With B3LYP, we obtain for hcp Dy [P63/mmc] a unit cell dimension a of 3.642 Å and a unit-cell edge length c of 5.802 Å. Experiment gives it a = 3.58, c = 5.62 Å (hcp). With MS2, we obtain for half-Heusler HfNiSn [F-43m] a unit cell dimension a of 6.037 Å. In the lab, it shows a = 6.08 Å (half-Heusler, MgAgAs type). With revTPSS, we obtain for half-Heusler MnNiSb [F-43m] a unit cell dimension a of 5.824 Å. Experimentally, MnNiSb (F-43m) has a = 5.93 Å (half-Heusler).